Calculated properties

Sn5Te7 [P-3m1], P-for-Te substitution (PTe) (site 1 of 4), 1-in-21 replacement
functional: HSE
remark: doubtful: it includes the strain energy of another functional's geometry
substitution energy: 0.86 eV

Sn2Si2Ge3 [Cm], In-for-Sn substitution (InSn) (site 2 of 4), 1-in-12 replacement
functional: r²SCAN
substitution energy: 0.20 eV

Na2LaYS4 [P2/m]
functional: vdW-DF2
V/N: 25.3 Å^3/atom

Mn2ZnC, (11-20) surface slab, ~8 Å thick, indexed on the ordered crystal's axes, outermost Mn replaced by Cr
functional: r²SCAN
magnetization M: 1.27 μB/atom

δ-TaNO
functional: SevenNet-l3i5 (machine-learned potential)
VRH shear modulus G: 55.04 GPa
isotropic Young's modulus in the Voigt–Reuss–Hill (VRH) scheme: 152.0 GPa
C11: 434.7 GPa
C12: 130.7 GPa
C13: 161.4 GPa
C33: 225.7 GPa

Sr2Rh4GeSb3 [P-4m2], neutral Rh antisite on the Sb site (RhSb) (4-fold site), 30-atom host supercell
functional: HSE
D(E) averaged from about 0.4 eV below to about 0.4 eV above E_F: 0.487 states/eV per atom

Ag2CuSn [P4/mmm]
functional: HISS
D(E) averaged from about 0.4 eV below to about 0.4 eV above E_F: 0.250 states/eV per atom

K2Ni3Se4 [Fddd], (010) surface, 7.8 Å film
functional: PET-OMat-S (machine-learned potential)
surface energy σ: 0.66 J m⁻²

ZrTiCSe [P63mc], neutral Ti-on-Zr antisite, 32-atom cell
functional: r²SCAN+SOC
D(E) averaged from about 0.4 eV below to about 0.4 eV above E_F: 0.295 states/eV per atom

TiNbGe [P-62m]
functional: GGA-PBEsol
D(E) averaged from about 0.2 eV below to about 0.2 eV above E_F: 0.754 states/eV per atom
VRH shear modulus G: 84.57 GPa
isotropic Young's modulus in the Voigt–Reuss–Hill (VRH) scheme: 218.1 GPa
C11: 279.4 GPa
C12: 114.8 GPa
C13: 130.7 GPa

TiNiGe2 [P4/nmm], (100) surface, 7.4 Å thick film
functional: HSE
computed VBM–CBM gap: 0.00 eV

Sr2Ga2Al [C2/m], (010) surface, 4.6 Å thick film
functional: GGA-PBEsol
surface energy σ: 0.74 J m⁻²

Li4SnO4 [Cmcm]
functional: r²SCAN+D3(BJ)
hole conductivity effective mass (directional harmonic mean): 1.644 m0

SrPd2Al [Pmmn], (010) surface, 3.4 Å thick film
functional: GGA-PBEsol
electron work function: 4.23 eV

C54 TiGe2 [Fddd], (001) surface, 4.4 Å thick film
functional: GGA-PBEsol
average nearest-neighbour interatomic distance: 2.582 Å
slab thickness d between the centres of the outermost atoms: 2.359 Å
minimum nearest-neighbour distance: 2.579 Å

PtPd2Ge4 [R-3m]
functional: GAM
remark: doubtful: it includes the strain energy of another functional's geometry
formation energy: -0.17 eV/atom